Calculated properties

1. bare Rh(111), surface Rh atom (bonded to H and 9 Rh, and to C of the adsorbate; 0.1 Å above the adsorbate-free surface's top heavy atom) beside reacted CH2 (split into CH (on Rh) and H (on Rh)), coverage 1.01 per nm²: RPBE ΔSCF on r²SCAN+rVV10 geometries (remark: other products may be lower) Rh 3d5/2 core-level binding energy (CLBE, Fermi-level reference, aligned to one measured peak) 307.12 eV, Rh 3d5/2 core-level shift with respect to the substrate line -0.10 eV